{"compound": "ruthenium monosilicide", "space_group": "Pm-3m, no. 221", "system": "vacancy-assisted Na migration, on Si's site, paired with a vacancy of Si", "method": "PBEsol on r2SCAN geometries", "remark": "the same calculation in r2SCAN missed its lab check; may not be converged with the cell's size", "extrinsic diffusion activation energy (fixed vacancy concentration) [eV]": 2.64}
{"compound": "hafnium nitride", "space_group": "Fm-3m, no. 225", "system": "vacancy-assisted Pd migration, on Hf's site, paired with a vacancy of Hf", "method": "RPBE on r2SCAN geometries", "remark": "the same calculation in r2SCAN missed its lab check", "extrinsic diffusion activation energy (fixed vacancy concentration) [eV]": 2.76}
{"compound": "dititanium nitride", "space_group": "P42/mnm, no. 136", "system": "vacancy-assisted Na migration, on Ti's site, paired with a vacancy of Ti", "method": "RPBE on r2SCAN geometries", "remark": "the same calculation in r2SCAN missed its lab check", "extrinsic diffusion activation energy (fixed vacancy concentration) [eV]": 1.91}
{"compound": "tantalum nitride", "space_group": "P-62m, no. 189", "system": "vacancy-assisted Sn migration, on Ta's site, paired with a vacancy of Ta", "method": "optB86b-vdW on r2SCAN geometries", "remark": "the same calculation in r2SCAN missed its lab check; may not be converged with the cell's size", "extrinsic diffusion activation energy (fixed vacancy concentration) [eV]": 4.66}
{"compound": "dimolybdenum carbide", "space_group": "Pbcn, no. 60", "system": "vacancy-assisted Au migration, on Mo's site, paired with a vacancy of Mo, axes a < c < b", "method": "PBEsol on r2SCAN geometries", "remark": "the same calculation in r2SCAN missed its lab check", "extrinsic diffusion activation energy (fixed vacancy concentration) [eV]": 2.47}
{"compound": "Ni2Al3", "space_group": "P-3m1", "system": "Mg migration by the vacancy mechanism, starting from Mg on Ni's site and a vacancy of Ni, whose lowest pair has Mg moved to Al's site", "method": "r2SCAN meta-GGA", "remark": "this method missed its lab check; an upper bound", "extrinsic diffusion activation energy (fixed vacancy concentration) [eV]": 1.93}
{"compound": "titanium aluminum carbide Ti2AlC", "space_group": "P63/mmc, no. 194", "system": "vacancy-assisted Ge migration, on Al's site, paired with a vacancy of Al", "method": "PBEsol on r2SCAN geometries", "remark": "the same calculation in r2SCAN missed its lab check", "extrinsic diffusion activation energy (fixed vacancy concentration) [eV]": 0.78}
{"compound": "palladium silicide", "space_group": "P-62m, no. 189", "system": "vacancy-assisted Ge migration, on Pd's site, paired with a vacancy of Pd", "method": "optB86b-vdW on r2SCAN geometries", "remark": "the same calculation in r2SCAN missed its lab check", "extrinsic diffusion activation energy (fixed vacancy concentration) [eV]": 0.76}
{"compound": "PtAl2", "space_group": "Fm-3m", "system": "Ti migration by the vacancy mechanism, on Al's site, paired with a vacancy of Al", "method": "optB86b-vdW on r2SCAN geometries", "remark": "the same calculation in r2SCAN missed its lab check", "extrinsic diffusion activation energy (fixed vacancy concentration) [eV]": 0.97}
{"compound": "vanadium aluminum carbide", "space_group": "P63/mmc, no. 194", "system": "vacancy-assisted Cr migration, on Al's site, paired with a vacancy of Al", "method": "r2SCAN meta-GGA", "remark": "this method missed its lab check", "extrinsic diffusion activation energy (fixed vacancy concentration) [eV]": 1.05}
{"compound": "zirconium carbide", "space_group": "Fm-3m, no. 225", "system": "vacancy-assisted Si migration, on Zr's site, paired with a vacancy of Zr", "method": "r2SCAN meta-GGA", "remark": "this method missed its lab check; a lower path may be missing", "extrinsic diffusion activation energy (fixed vacancy concentration) [eV]": 1.91}
{"compound": "RhAl", "space_group": "Pm-3m", "system": "Nb migration by the vacancy mechanism, on Rh's site, paired with a vacancy of Rh", "method": "PBEsol on r2SCAN geometries", "remark": "the same calculation in r2SCAN missed its lab check; an upper bound", "extrinsic diffusion activation energy (fixed vacancy concentration) [eV]": 3.46}
{"compound": "zirconium diboride", "space_group": "P6/mmm, no. 191", "system": "vacancy-assisted Ca migration, on Zr's site, paired with a vacancy of Zr", "method": "PBEsol on r2SCAN geometries", "remark": "the same calculation in r2SCAN missed its lab check; may not be converged with the cell's size", "extrinsic diffusion activation energy (fixed vacancy concentration) [eV]": 6.10}
{"compound": "intermetallic RuTi", "space_group": "Pm-3m, no. 221", "system": "vacancy-assisted In migration, on Ru's site, paired with a vacancy of Ru", "method": "PBEsol on r2SCAN geometries", "remark": "the same calculation in r2SCAN missed its lab check; a structure wasn't relaxed in its final electronic state; an upper bound", "extrinsic diffusion activation energy (fixed vacancy concentration) [eV]": 4.00}
{"compound": "Ti2AlN", "space_group": "P63/mmc", "system": "Bi migration by the vacancy mechanism, on Al's site, paired with a vacancy of Al", "method": "RPBE on r2SCAN geometries", "remark": "the same calculation in r2SCAN missed its lab check", "extrinsic diffusion activation energy (fixed vacancy concentration) [eV]": 0.27}
{"compound": "MoP", "space_group": "P-6m2", "system": "Os migration by the vacancy mechanism, on Mo's site, paired with a vacancy of Mo", "method": "RPBE on r2SCAN geometries", "remark": "the same calculation in r2SCAN missed its lab check; a structure wasn't relaxed in its final electronic state", "extrinsic diffusion activation energy (fixed vacancy concentration) [eV]": 3.58}